one adsorbed Al atom on an Au(100) substrate was studied in transition-state theory on PBEsol with r2SCAN+rVV10's prefactor (remark: the same calculation in r2SCAN+rVV10 missed its lab check on barriers), where its surface-diffusion hop rate per path, lowest-barrier direction, 25 °C equals 0.0031 s⁻¹, its surface-diffusion hop rate per path, lowest-barrier direction, 100 °C equals 3.7 s⁻¹, its surface-diffusion hop rate per path, lowest-barrier direction, 250 °C equals 12000 s⁻¹ and its surface-diffusion hop rate per path, lowest-barrier direction, 400 °C equals 1.1e+06 s⁻¹.
Within transition-state theory on PBEsol with r2SCAN+rVV10's prefactor, one adsorbed Zr atom on an Cu(111) substrate (remark: the same calculation in r2SCAN+rVV10 missed its lab check on barriers; functionals disagree on its spin; only a scale, as the barrier is under 3 kT) is found to have a surface-diffusion hop rate per path, lowest-barrier direction, 25 °C of 3.7e+11 s⁻¹, a surface-diffusion hop rate per path, lowest-barrier direction, 100 °C of 4.9e+11 s⁻¹, a surface-diffusion hop rate per path, lowest-barrier direction, 250 °C of 6.7e+11 s⁻¹ and a surface-diffusion hop rate per path, lowest-barrier direction, 400 °C of 7.9e+11 s⁻¹.
one Pt adatom on adsorbate-free wurtzite ZnO(10-10) was studied in transition-state theory on HSE06//r2SCAN+rVV10 with r2SCAN+rVV10's prefactor (remark: the same calculation in r2SCAN+rVV10 missed its lab check on barriers; the adatom is metastable, as it's lower once it enters or rearranges the surface), where its surface-diffusion hop rate per path, lowest-barrier direction, 25 °C equals 0.072 s⁻¹, its surface-diffusion hop rate per path, lowest-barrier direction, 100 °C equals 31 s⁻¹, its surface-diffusion hop rate per path, lowest-barrier direction, 250 °C equals 31000 s⁻¹ and its surface-diffusion hop rate per path, lowest-barrier direction, 400 °C equals 1.4e+06 s⁻¹.
a single Nb adatom on monolayer WSe2 was studied in transition-state theory on PBEsol with r2SCAN+rVV10's prefactor (remark: the same calculation in r2SCAN+rVV10 missed its lab check on barriers; a closer site of lower spin may have been missed; the adatom is metastable, as it's lower once it enters or rearranges the surface), where its surface-diffusion hop rate per path, lowest-barrier direction, 25 °C equals 18 s⁻¹, its surface-diffusion hop rate per path, lowest-barrier direction, 100 °C equals 4100 s⁻¹, its surface-diffusion hop rate per path, lowest-barrier direction, 250 °C equals 2e+06 s⁻¹ and its surface-diffusion hop rate per path, lowest-barrier direction, 400 °C equals 6.1e+07 s⁻¹.
an isolated Ru adatom on Ru(0001) with 0.25 ML I was studied in transition-state theory on RPBE with r2SCAN+rVV10's prefactor (remark: not checked against measurements; functionals disagree on its spin; the added element's arrangement is assumed), where its surface-diffusion hop rate per path, lowest-barrier direction, 25 °C equals 110000 s⁻¹, its surface-diffusion hop rate per path, lowest-barrier direction, 100 °C equals 3.2e+06 s⁻¹, its surface-diffusion hop rate per path, lowest-barrier direction, 250 °C equals 1.6e+08 s⁻¹ and its surface-diffusion hop rate per path, lowest-barrier direction, 400 °C equals 1.4e+09 s⁻¹.
a single Nb adatom on Ag(111) was studied in transition-state theory on PBEsol with r2SCAN+rVV10's prefactor (remark: the same calculation in r2SCAN+rVV10 missed its lab check on barriers; only a scale, as the barrier is under 3 kT), where its surface-diffusion hop rate per path, lowest-barrier direction, 25 °C equals 6.2e+11 s⁻¹, its surface-diffusion hop rate per path, lowest-barrier direction, 100 °C equals 7.3e+11 s⁻¹, its surface-diffusion hop rate per path, lowest-barrier direction, 250 °C equals 8.8e+11 s⁻¹ and its surface-diffusion hop rate per path, lowest-barrier direction, 400 °C equals 9.7e+11 s⁻¹.
Within transition-state theory on r2SCAN+rVV10 with RPBE's prefactor, one adsorbed Ir atom on an Co(10-10) substrate (remark: this method missed its lab check on barriers; the search for paths was incomplete) is found to have a surface-diffusion hop rate per path, lowest-barrier direction, 25 °C of 1e+10 s⁻¹, a surface-diffusion hop rate per path, lowest-barrier direction, 100 °C of 3e+10 s⁻¹ and a surface-diffusion hop rate per path, lowest-barrier direction, 250 °C of 1e+11 s⁻¹.
a single Mg adatom on 4H-SiC(0001), with one H on each top Si atom was studied in transition-state theory on PBEsol (remark: the same calculation in r2SCAN+rVV10 missed its lab check on barriers; a barrier under about 0.01 eV isn't resolved; the prefactor is assumed, and may be tenfold off; only a scale, as the barrier is under 3 kT), where its surface-diffusion hop rate per path, lowest-barrier direction, 25 °C equals 4.7e+12 s⁻¹, its surface-diffusion hop rate per path, lowest-barrier direction, 100 °C equals 6.3e+12 s⁻¹, its surface-diffusion hop rate per path, lowest-barrier direction, 250 °C equals 9.3e+12 s⁻¹ and its surface-diffusion hop rate per path, lowest-barrier direction, 400 °C equals 1.2e+13 s⁻¹.
Within transition-state theory on PBEsol with r2SCAN+rVV10's prefactor, an isolated Bi adatom on single-layer MoTe₂ (remark: the same calculation in r2SCAN+rVV10 missed its lab check on barriers; a closer site of lower spin may have been missed; only a scale, as the barrier is under 3 kT) is found to have a surface-diffusion hop rate per path, lowest-barrier direction, 250 °C of 6.6e+10 s⁻¹ and a surface-diffusion hop rate per path, lowest-barrier direction, 400 °C of 1.1e+11 s⁻¹.
isolated Ag(ads) on biaxially strained Al(111) (ε = −1.5%, compressive) was studied in transition-state theory on r2SCAN+rVV10 (remark: not checked against measurements; only a scale, as the barrier is under 3 kT), where its surface-diffusion hop rate per path, lowest-barrier direction, 25 °C equals 8.9e+10 s⁻¹, its surface-diffusion hop rate per path, lowest-barrier direction, 100 °C equals 1.5e+11 s⁻¹, its surface-diffusion hop rate per path, lowest-barrier direction, 250 °C equals 2.9e+11 s⁻¹ and its surface-diffusion hop rate per path, lowest-barrier direction, 400 °C equals 4.1e+11 s⁻¹.
a single Ru adatom on monolayer h-BN under 1.5% of biaxial tension was studied in transition-state theory on r2SCAN+rVV10 (remark: this method missed its lab check on barriers), where its surface-diffusion hop rate per path, lowest-barrier direction, 25 °C equals 1.1e+06 s⁻¹, its surface-diffusion hop rate per path, lowest-barrier direction, 100 °C equals 2.2e+07 s⁻¹, its surface-diffusion hop rate per path, lowest-barrier direction, 250 °C equals 6.5e+08 s⁻¹ and its surface-diffusion hop rate per path, lowest-barrier direction, 400 °C equals 4.3e+09 s⁻¹.
isolated Mn(ads) on biaxially strained W(110) (ε = −1.5%, compressive) was studied in transition-state theory on PBEsol with r2SCAN+rVV10's prefactor (remark: not checked against measurements), where its surface-diffusion hop rate per path, lowest-barrier direction, 25 °C equals 220000 s⁻¹, its surface-diffusion hop rate per path, lowest-barrier direction, 100 °C equals 5.8e+06 s⁻¹, its surface-diffusion hop rate per path, lowest-barrier direction, 250 °C equals 2.4e+08 s⁻¹ and its surface-diffusion hop rate per path, lowest-barrier direction, 400 °C equals 1.9e+09 s⁻¹.
a single Zn adatom on Re(0001) was studied in transition-state theory on r2SCAN+rVV10 (remark: this method missed its lab check on barriers; only a scale, as the barrier is under 3 kT), where its surface-diffusion hop rate per path, lowest-barrier direction, 400 °C equals 1.8e+11 s⁻¹.
Within transition-state theory on RPBE with PBEsol's prefactor, one adsorbed Au atom on an Zr(0001) substrate (remark: the same calculation in r2SCAN+rVV10 missed its lab check on barriers; the program warned about an electronic state; the slab's magnetism may be an artefact; only a scale, as the barrier is under 3 kT) is found to have a surface-diffusion hop rate per path, lowest-barrier direction, 400 °C of 1.3e+11 s⁻¹.
isolated Mo(ads) on biaxially strained Pt(111) (ε = −3%, compressive) was studied in transition-state theory on r2SCAN+rVV10 (remark: not checked against measurements; functionals disagree on its spin), where its surface-diffusion hop rate per path, lowest-barrier direction, 25 °C equals 2.2e+10 s⁻¹ and its surface-diffusion hop rate per path, lowest-barrier direction, 100 °C equals 5.7e+10 s⁻¹.
an individual Sn atom on an uncovered TiC(100) substrate was studied in transition-state theory on RPBE with r2SCAN+rVV10's prefactor (remark: the same calculation in r2SCAN+rVV10 missed its lab check on barriers), where its surface-diffusion hop rate per path, lowest-barrier direction, 25 °C equals 7.7e+10 s⁻¹.